Task: estimate the HISS result for Mg on Al's site next to a vacancy of O in alpha-Al2O3 in R-3c (net spin 0 μB at charge +1 and 1 μB at charge 0) (remark: such values missed their lab check).
Answer: Franck–Condon energy E_FC in final charge state +1, from the ground-state geometry of initial charge state 0 1.68 eV, dimensionless Huang–Rhys coupling constant S for the defect relaxing in charge state +1 from its charge 0 geometry 26, accepting-mode phonon energy ħΩ for charge state +1, along the +1/0 configuration coordinate 57 meV, Franck–Condon energy E_FC in final charge state 0, from the ground-state geometry of initial charge state +1 1.66 eV, dimensionless Huang–Rhys coupling constant S for the defect relaxing in charge state 0 from its charge +1 geometry 26 and accepting-mode phonon energy ħΩ for charge state 0, along the +1/0 configuration coordinate 57 meV

Task: estimate the HSE06 result for an As monovacancy in AlAs (total spin moment of 0 μB in the +1 charge state and 1 μB in the 0 charge state) (remark: one charge is never the lowest (negative U); such values missed their lab check).
Answer: Franck–Condon energy E_FC in final charge state +1, from the ground-state geometry of initial charge state 0 0.60 eV, dimensionless Huang–Rhys coupling constant S for the defect relaxing in charge state +1 from its charge 0 geometry 41, accepting-mode phonon energy ħΩ for charge state +1, along the +1/0 configuration coordinate 14 meV, Franck–Condon energy E_FC in final charge state 0, from the ground-state geometry of initial charge state +1 0.50 eV, dimensionless Huang–Rhys coupling constant S for the defect relaxing in charge state 0 from its charge +1 geometry 34 and accepting-mode phonon energy ħΩ for charge state 0, along the +1/0 configuration coordinate 14 meV

Q: What does DD-r²SCAN give for S on C's site next to a vacancy of C in 4H-SiC in P63mc (on the hexagonal site of C and the hexagonal site of C, net spin 1 μB at charge +1 and 0 μB at charge 0) (remark: such values missed their lab check)?
A: The Franck–Condon energy E_FC in final charge state +1, from the ground-state geometry of initial charge state 0 is 0.54 eV, the dimensionless Huang–Rhys coupling constant S for the defect relaxing in charge state +1 from its charge 0 geometry is 13, the accepting-mode phonon energy ħΩ for charge state +1, along the +1/0 configuration coordinate is 38 meV, the Franck–Condon energy E_FC in final charge state 0, from the ground-state geometry of initial charge state +1 is 0.59 eV, the dimensionless Huang–Rhys coupling constant S for the defect relaxing in charge state 0 from its charge +1 geometry is 12 and the accepting-mode phonon energy ħΩ for charge state 0, along the +1/0 configuration coordinate is 43 meV.

Q: What does HISS give for a Fe atom occupying a Ge lattice site in rutile GeO₂ (spin-polarized, total moment 2 μB at charge state 0 and 3 μB at charge state -1, not the lowest-energy structure but a metastable one at charge state -1) (remark: a lower electronic state was found; such values missed their lab check)?
A: The Franck–Condon energy E_FC in final charge state 0, from the ground-state geometry of initial charge state -1 is 1.15 eV, the dimensionless Huang–Rhys coupling constant S for the defect relaxing in charge state 0 from its charge -1 geometry is 16, the accepting-mode phonon energy ħΩ for charge state 0, along the 0/-1 configuration coordinate is 65 meV, the Franck–Condon energy E_FC in final charge state -1, from the ground-state geometry of initial charge state 0 is 1.26 eV, the dimensionless Huang–Rhys coupling constant S for the defect relaxing in charge state -1 from its charge 0 geometry is 18 and the accepting-mode phonon energy ħΩ for charge state -1, along the 0/-1 configuration coordinate is 67 meV.

Q: What does DD-r²SCAN give for a Ca atom occupying a Ga lattice site neighboring a Cd atom occupying a Ga lattice site in GaN (spin-polarized, total moment 1 μB at charge state -1 and 0 μB at charge state -2, not the lowest-energy structure but a metastable one at charge state -2) (remark: the pair isn't bound at some charges; such values missed their lab check)?
A: The Franck–Condon energy E_FC in final charge state -1, from the ground-state geometry of initial charge state -2 is 0.54 eV, the dimensionless Huang–Rhys coupling constant S for the defect relaxing in charge state -1 from its charge -2 geometry is 16, the accepting-mode phonon energy ħΩ for charge state -1, along the -1/-2 configuration coordinate is 28 meV, the Franck–Condon energy E_FC in final charge state -2, from the ground-state geometry of initial charge state -1 is 0.60 eV, the dimensionless Huang–Rhys coupling constant S for the defect relaxing in charge state -2 from its charge -1 geometry is 17 and the accepting-mode phonon energy ħΩ for charge state -2, along the -1/-2 configuration coordinate is 30 meV.

Task: estimate the DD-r²SCAN result for Al on Si's site next to O on N's site in β-Si3N4 in P63/m (on the N site with 3 Si neighbours at a mean 1.73 Å, net spin 0 μB at charge 0 and 1 μB at charge -1) (remark: one charge is never the lowest (negative U); from an extrapolated curve; such values missed their lab check).
Answer: Franck–Condon energy E_FC in final charge state -1, from the ground-state geometry of initial charge state 0 2.43 eV

Task: estimate the HSE06 result for an O monovacancy neighboring a Zr monovacancy in ordered Hf₀.₅Zr₀.₅O₂ in Pc (at an O site coordinated by 1 Hf and 2 Zr (mean distance 2.11 Å), magnetic moment 0 μB in charge state 0 and 1 μB in charge state -1) (remark: one charge is never the lowest (negative U); from an extrapolated curve; such values missed their lab check).
Answer: Franck–Condon energy E_FC in final charge state 0, from the ground-state geometry of initial charge state -1 3.30 eV and dimensionless Huang–Rhys coupling constant S for the defect relaxing in charge state 0 from its charge -1 geometry 44

Task: estimate the HSE06 result for In on Hf's site next to Lu on Hf's site in monoclinic HfO2 in P21/c (net spin 0 μB at charge 0 and 1 μB at charge -1) (remark: one charge is never the lowest (negative U); such values missed their lab check).
Answer: Franck–Condon energy E_FC in final charge state -1, from the ground-state geometry of initial charge state 0 4.08 eV

Q: What does HSE06 give for a F atom occupying an O lattice site in rutile TiO₂ in P4₂/mnm (total spin moment of 0 μB in the +1 charge state and 1 μB in the 0 charge state) (remark: depends on the cell's size; such values missed their lab check)?
A: The Franck–Condon energy E_FC in final charge state +1, from the ground-state geometry of initial charge state 0 is 1.07 eV, the dimensionless Huang–Rhys coupling constant S for the defect relaxing in charge state +1 from its charge 0 geometry is 29, the accepting-mode phonon energy ħΩ for charge state +1, along the +1/0 configuration coordinate is 31 meV and the accepting-mode phonon energy ħΩ for charge state 0, along the +1/0 configuration coordinate is 29 meV.

Q: What does HSE06 give for a S atom occupying an O lattice site neighboring an O monovacancy in beta-Ga₂O₃ (at O sites with 3 Ga neighbors (average 1.91 Å) and 3 Ga neighbors (average 1.87 Å), spin moment 1 μB in the +1 charge state and 0 μB in the 0 charge state, with the +1 charge state in a metastable structure) (remark: one charge is never the lowest (negative U); such values missed their lab check)?
A: The Franck–Condon energy E_FC in final charge state +1, from the ground-state geometry of initial charge state 0 is 1.07 eV, the dimensionless Huang–Rhys coupling constant S for the defect relaxing in charge state +1 from its charge 0 geometry is 38, the accepting-mode phonon energy ħΩ for charge state +1, along the +1/0 configuration coordinate is 23 meV, the Franck–Condon energy E_FC in final charge state 0, from the ground-state geometry of initial charge state +1 is 1.27 eV, the dimensionless Huang–Rhys coupling constant S for the defect relaxing in charge state 0 from its charge +1 geometry is 37 and the accepting-mode phonon energy ħΩ for charge state 0, along the +1/0 configuration coordinate is 29 meV.

Task: estimate the DD-r²SCAN result for Ti on a lattice site in cubic diamond (C) (total spin moment of 1 μB in the +1 charge state and 0 μB in the 0 charge state) (remark: such values missed their lab check).
Answer: Franck–Condon energy E_FC in final charge state +1, from the ground-state geometry of initial charge state 0 0.25 eV, dimensionless Huang–Rhys coupling constant S for the defect relaxing in charge state +1 from its charge 0 geometry 3.6, accepting-mode phonon energy ħΩ for charge state +1, along the +1/0 configuration coordinate 69 meV, Franck–Condon energy E_FC in final charge state 0, from the ground-state geometry of initial charge state +1 0.28 eV, dimensionless Huang–Rhys coupling constant S for the defect relaxing in charge state 0 from its charge +1 geometry 3.8 and accepting-mode phonon energy ħΩ for charge state 0, along the +1/0 configuration coordinate 75 meV

Q: What does HISS give for Sb on a lattice site neighboring Te on a lattice site in Si (total spin moment of 0 μB in the +1 charge state and 1 μB in the 0 charge state) (remark: it has rearranged away from the named sites; depends on the cell's size; such values missed their lab check)?
A: The Franck–Condon energy E_FC in final charge state +1, from the ground-state geometry of initial charge state 0 is 0.03 eV, the dimensionless Huang–Rhys coupling constant S for the defect relaxing in charge state +1 from its charge 0 geometry is 1.5, the accepting-mode phonon energy ħΩ for charge state +1, along the +1/0 configuration coordinate is 22 meV, the Franck–Condon energy E_FC in final charge state 0, from the ground-state geometry of initial charge state +1 is 0.03 eV, the dimensionless Huang–Rhys coupling constant S for the defect relaxing in charge state 0 from its charge +1 geometry is 1.4 and the accepting-mode phonon energy ħΩ for charge state 0, along the +1/0 configuration coordinate is 21 meV.